WNi4 (space group I4/m), +2.4% uniaxial strain along [110], other dimensions held by GGA-PBEsol (remark: without LO-TO splitting) → top zone-centre optical mode 263 cm⁻¹